First-principles data

Task: estimate the PBEsol result for Fe substituting for Ir in Ca4Ir (space group Pm-3m) (1 in 8).
Answer: mean density of states in a window of roughly ±0.4 eV centred on EF 0.718 states/eV per atom, spin polarization near EF -7.56 % and largest on-site spin moment 2.481 Bohr magnetons

Q: What does r2SCAN give for a neutral Sc monovacancy in GaPdSc (space group P-6m2, no. 187) (36-atom cell)?
A: The mean density of states in a window of roughly ±0.4 eV centred on EF is 0.583 states/eV per atom.

Q: What does HSE12 give for Ni substituting for Pd in PdGa4Al (space group I4/mcm) (1 in 4) (remark: doubtful)?
A: The mean density of states in a window of roughly ±0.4 eV centred on EF is 0.185 states/eV per atom.

Task: estimate the PBEsol result for a Si atom occupying an Al lattice site in AlNY3 (space group Pm-3m, no. 221) (1 in 8).
Answer: mean density of states in a window of roughly ±0.4 eV centred on EF 0.404 states/eV per atom